DFT results

dried amorphous SiO2, with strained, exposed Si and 1.4 free OH per nm², (tert-butyl)phosphine adsorbed, 1.45 nm² cell by HSE06-D3(BJ)//r²SCAN+rVV10 (remark: not checked against measurements; one patch of a glass that a learned potential made; the slab has a lower form) => E_ads of the molecule (negative = bound) -1.37 eV
amorphous Si₃N₄ with 4.3×10¹⁴ cm⁻² NH₂ and 4.3×10¹⁴ cm⁻² NH, tetrakis(ethylmethylamido)hafnium adsorbed on a full inhibitor layer of acetic acid (bound by AcOH + NH2* → C2H3O2* + NH3; 4.3 per nm²), less one molecule per cell,, 1.16 nm² of surface per supercell by ωB97M-V//r²SCAN+rVV10 (remark: not checked against measurements; crowded by its periodic images; one patch of a glass that a learned potential made; the slab has a lower form) => E_ads of the molecule (negative = bound) -1.33 eV
clean (111) facet of Pt, MoO2Cl2 adsorbed on a full inhibitor layer of bis(dimethylamino)dimethylsilane (bound by SiMe2(NMe2)2 → SiC6H17N2* + ½ H2; 1.2 per nm²), less one molecule per cell,, 1.67 nm² of surface per supercell by rev-vdW-DF2//r²SCAN+rVV10 (remark: not checked against measurements) => E_ads of the molecule (negative = bound) -1.09 eV
amorphous TiO₂ with 4.1 OH/nm², H2O adsorbed on a full inhibitor layer of bis(dimethylamino)dimethylsilane (bound by SiMe2(NMe2)2 + H* → SiC4H12N* + C2H7N; 2.0 per nm²), 1.46 nm² of surface per supercell by HSE06-D3(BJ)//r²SCAN+rVV10 (remark: r2SCAN+rVV10 missed its lab check on layers' densities and losses; one patch of a glass that a learned potential made) => E_ads of the molecule (negative = bound) -0.66 eV
clean (0001) facet of Ru, H2O adsorbed on a full inhibitor layer of butylamine (bound by BuNH2 → C4H10N* + ½ H2; 2.5 per nm²), 1.57 nm² of surface per supercell by rev-vdW-DF2//r²SCAN+rVV10 (remark: r2SCAN+rVV10 missed its lab check on layers' densities and losses) => E_ads of the molecule (negative = bound) -0.59 eV
bare TiN(100), MoCl5 adsorbed on a full inhibitor layer of trimethoxy(phenyl)silane (bound by SiPh(OMe)3 → SiC8H11O2* + CH3O*; 1.1 per nm²), 1.78 nm² cell by rev-vdW-DF2//r²SCAN+rVV10 (remark: not checked against measurements; its electronic state is in doubt) => E_ads of the molecule (negative = bound) -6.14 eV
(0001)-oriented 4H-SiC whose topmost Si atoms each carry one OH, tetrakis(dimethylamido)hafnium adsorbed, 0.98 nm² of surface per supercell by rev-vdW-DF2//r²SCAN+rVV10 (remark: not checked against measurements; on the hexagonally stacked one of this polytype's two terraces) => E_ads of the molecule (negative = bound) -0.68 eV
clean (111) facet of Cu, HfCl4 adsorbed on a full inhibitor layer of HCOOH (bound by HCOOH → CHO2* + ½ H2; 6.7 per nm²), 1.48 nm² of surface per supercell by optB88-vdW//r²SCAN+rVV10 (remark: not checked against measurements; the inhibitors move aside, over an unknown barrier) => E_ads of the molecule (negative = bound) -1.70 eV
a-WO₃ with 4.1 OH/nm² (W native oxide model), tricarbonyl(trimethylenemethane)ruthenium adsorbed on a full inhibitor layer of butylphosphonic acid (bound by BuPO3H2 + OH* → PC4H10O3* + H2O; 1.4 per nm²), less one molecule per cell,, 1.46 nm² of surface per supercell by r²SCAN+rVV10 (remark: not checked against measurements; one patch of a glass that a learned potential made) => E_ads of the molecule (negative = bound) -0.75 eV
Cu native-oxide surrogate, Cu₂O(100) with 5.6 bridging OH per square nanometer, acetylacetone (enol) adsorbed, 1.43 nm² of surface per supercell by optB88-vdW//r²SCAN+rVV10 (remark: not checked against measurements) => E_ads of the molecule (negative = bound) -0.92 eV
amorphous Si2N2O with 1.7 NH2, 3.4 OH and 3.4 NH per nm², HfCl4 adsorbed on a full inhibitor layer of (dimethylamino)trimethylsilane (bound by SiMe3(NMe2) + H* → SiC3H9* + C2H7N; 2.5 per nm²), 1.18 nm² cell by ωB97M-V//r²SCAN+rVV10 (remark: not checked against measurements; one patch of a glass that a learned potential made; the slab has a lower form) => E_ads of the molecule (negative = bound) -0.79 eV
clean (110) facet of Mo, MoCl5 adsorbed on a full inhibitor layer of trimethoxy(propyl)silane (bound by Si(nPr)(OMe)3 → SiC5H13O2* + CH2O* + ½ H2; 2.0 per nm²), less one molecule per cell,, 1.54 nm² of surface per supercell by rev-vdW-DF2//r²SCAN+rVV10 (remark: not checked against measurements; its electronic state is in doubt) => E_ads of the molecule (negative = bound) -6.74 eV